Calculated properties

We ran DFT-r2SCAN on a thin film exposing the (100) face of SrCdGeTe<sub>4</sub> (thickness: approx. 13 Å, indexing: ordered cell, substitution: Se for outermost Te) and found that its electron affinity is 4.67 eV.

We ran DFT-PBEsol on rutile GeO<sub>2</sub> (100) (thickness t = 6.6 Å) and found that its electron affinity is 6.19 eV.

When SnSi<sub>2</sub>Ge<sub>3</sub> (100) [I-4m2, No. 119] (H-terminated 6.1 Å slab) is calculated with DFT (LDA), the electron affinity is 3.26 eV.

We ran DFT-PBE on perovskite NaMgF<sub>3</sub> (100) [Pnma, No. 62] (thickness t = 5.5 Å) and found that its electron affinity is 1.57 eV.

We ran HSE06@PBE on KAgO<sub>2</sub> (010) [P2<sub>1</sub>/c, No. 14] (thickness t = 5.6 Å) (remark: doubtful: the step to a band edge, which was taken from another method's bands, may not hold here) and found that its electron affinity is 4.21 eV.

We ran PBE+D3(BJ) on the (11-20) surface of CuInS2 [P3m1] (7.9 Å film) and found that its electron affinity is 4.56 eV. In experiments on CuInS2 (chalcopyrite, I-42d), the electron affinity is 4.04 eV.

We ran DFT-PBE on a two-dimensional (2D) nanosheet of MgSn<sub>5</sub>O<sub>6</sub> (remark: doubtful) and found that its electron affinity is 2.71 eV.

When Al<sub>4</sub>AsSb<sub>3</sub> (11-20) [R3m, No. 160] (thickness t = 8.5 Å) is calculated with DFT-HSE06, the electron affinity is 3.92 eV.

When AlIn<sub>5</sub>As<sub>6</sub> (010) [Cm, No. 8] (thickness t = 6.4 Å) is calculated with DFT-PBEsol, the electron affinity is 4.55 eV.

When ZB GaAs (110) (thickness t = 16.0 Å) is calculated with revPBE, the electron affinity is 3.86 eV. Experimentally, the (110) surface of GaAs (F-43m) has an electron affinity of 4.07 eV (single crystal, (110) face, photoelectric threshold minus gap).

We ran r2SCAN+rVV10 on ZrO<sub>2</sub> (100) [P4<sub>2</sub>/nmc, No. 137] (thickness t = 7.2 Å) and found that its electron affinity is 2.22 eV. In experiments on ZrO2 (phase not stated), the electron affinity is 2.4 eV.

We ran HSE06@PBE on BAlN<sub>2</sub> (010) [Pmn2<sub>1</sub>, No. 31] (thickness t = 20.2 Å) (remark: doubtful: the step to a band edge, which was taken from another method's bands, may not hold here) and found that its electron affinity is 4.54 eV.

When a two-dimensional (2D) nanosheet of 3R-GaSe (layer count 3) is calculated with PBE+D3(BJ), the electron affinity is 4.07 eV. Experiment gives GaSe (phase not stated) an electron affinity of 3.35 eV.

When a two-dimensional (2D) nanosheet of InGa<sub>5</sub>Se<sub>6</sub> [Cm, No. 8] (layer count 2) is calculated with r2SCAN+D3(BJ) (remark: doubtful), the electron affinity is 3.80 eV.

We ran PBE+D3(BJ) on a two-dimensional (2D) nanosheet of SnBiSbTe<sub>4</sub> (remark: doubtful) and found that its electron affinity is 4.25 eV.

We ran DFT (LDA) on a sheet of beta-MgCl2 [P-3m1] (2 layers) and found that its electron affinity is 3.20 eV.